Computed values

Calculations on a Si dangling bond (backed by two Si and one O) with As in place of the Si near the interface of SiO2 on Si0.75Ge0.25(001) strained to Si (d_int = 0.8 Å (in Si0.75Ge0.25, from interface #2)) with r2SCAN (remark: one site in one model; one charge is only metastable; the same calculation in HSE06 missed its lab check) yield a transition level above valence band of Si0.75Ge0.25 (0/-1) of 1.66 eV, a transition level above valence band of Si0.75Ge0.25 (0/-2) of 1.32 eV and a transition level above valence band of Si0.75Ge0.25 (-1/-2) of 0.98 eV.